- the transition state for diffusion of Cl into the Si-terminated IrSi(011) surface, axes b < a < c, 1.3 Cl atoms/nm², between its most stable site up to 2.15 Å deep and that 2.15 to 4.3 Å deep: rev-vdW-DF2 (remark: a whole plane shifted sideways, so it may depend on the slab's size; the saddle leads to a state with a displaced host atom) perpendicular height of chlorine measured from the outermost atoms of the clean surface -4.06 Å, Cl–Si nearest-neighbour distance 2.25 Å, Cl–Ir nearest-neighbour distance 2.34 Å, net Bader charge of Cl -0.57 e
- W replacing Hf near the interface of an amorphous HfO2 layer on amorphous SiO2, 0.3 Å into the amorphous HfO2 from interface 2, at a site bonded to 7 O: r2SCAN (remark: one site in one model; the glass itself may hold the carrier; includes a wider rearrangement of the stack; not converged with the cell's size; the same calculation in HSE06 missed its lab check) ε(-2/-3) − E_VBM, a-HfO2 3.59 eV
- hydroxylated monoclinic HfO2(-111), with 2.3 terminal OH, 2.3 bridging OH and 2.3 H2O per nm², O atom (bonded to Ru, and to Hf of the surface) of intact adsorbed RuO4, coverage 0.76 per nm²: HSE06 ΔSCF on r2SCAN+rVV10 geometries (remark: its lab check passed, but had no case like this; a bond of the surface opens; less sure, as electrons probably drifted into a level that the hole pulls down) O 1s BE (vs. E_vac of the adsorbate-free surface, one-point calibration to experiment) 535.37 eV, O 1s relative binding energy (substrate line set to zero) 0.65 eV
- hydroxylated wurtzite ZnO(0001) with 5.6 bridging OH/nm², reaction OH* + H2S → SH* + H2O (surface group's replacement), 1.08 nm² cell: rev-vdW-DF2//r2SCAN+rVV10 (remark: not checked against measurements; the polar slab has an unscreened field) E_ads before reaction (negative = bound) -0.30 eV, ΔE_rxn from the separated reactants to the separated products, at the most favourable site found -0.62 eV